formula  system  functional  remark  result
non-crystalline SiCN hydrogenated to 21 at.% H (cell formula Si46N32C26H28)  reaction Si-N + NH3 → Si-NH2 + H-N of one molecule with one Si-N bond, at one 1.81 Å bond picked as typical, with the attacked Si bonded to 3 N and 1 C, and the leaving N to 3 Si at angles of 113° and 121° to the bond, with the molecule beside it, before it reacts  r2SCAN+rVV10  the glass is a bond-switching model  distance between the attacked Si and the leaving N 1.81 Å; separation between the Si under attack and the incoming molecule's N 4.99 Å; r(N_mol···H_transferred) 1.01 Å; leaving N–transferred H separation 4.38 Å
non-crystalline SiCN hydrogenated to 39 at.% H (cell formula Si36N22C28H54)  reaction Si-N + H2S → Si-SH + H-N of one molecule with one Si-N bond, at one 1.71 Å bond picked for a low transition state, with the attacked Si bonded to 4 N, and the leaving N to 1 H and 2 Si at angles of 112° and 127° to the bond, at the transition state  r2SCAN+rVV10  the glass is a bond-switching model; the attacked bond doesn't fully break; a higher saddle may lie on the way; the product is barely a minimum  distance between the attacked Si and the leaving N 1.82 Å; separation between the Si under attack and the incoming molecule's S 2.80 Å; r(S_mol···H_transferred) 2.26 Å; leaving N–transferred H separation 1.04 Å
silicon-rich amorphous SiN:H network in which H makes up 13% of the atoms (Si52N56H16 cell)  reaction Si-N + H2 → Si-H + H-N of one molecule with one Si-N bond, after reaction at one 1.85 Å bond chosen for a low-lying TS, a site with 4 N neighbors on the attacked Si and 3 Si on the leaving N, at 110° and 131° to the bond  r2SCAN+rVV10  the glass is a bond-switching model  distance between the attacked Si and the leaving N 2.81 Å; distance from the molecule-derived attacking H to the attacked Si site 1.47 Å; H–H separation between the attacking and transferring atoms of the molecule 1.59 Å; leaving N–transferred H separation 1.01 Å